First-principles data

Ca(O₂)₂ (space group I4/mcm) by r²SCAN → net magnetic moment 0.0 μB per atom
LiAuO₂ (space group P4₂/mmc) by r²SCAN → volume 12 Å³ per atom